DFT results

1. Mg2CdZnO4 (Pm), biaxially strained by -0.8% in the (001) plane: PBE (remark: doubtful) hole mass (harmonic mean over directions) 0.853 m_e